Simulation summary

crystal  space group  system  functional  remark  result
cubic ZnPd2Cu  Fm-3m, no. 225  +0.8% equibiaxial strain in (110)  HSE03  -  calculated band gap 0.00 eV
Cu2ZrTe3  C2/m  at 4 GPa  MACE-MPA-0 (machine-learned potential)  without LO-TO splitting  highest zone-center phonon 205 cm-1
cubic TiRu2Ge  Fm-3m, no. 225  -  DFT (r2SCAN)  -  volume 13.8 Å³/atom
VGeSb  I4mm  -  PET-OMAD-S (machine-learned potential)  without LO-TO splitting  highest zone-center phonon 232 cm-1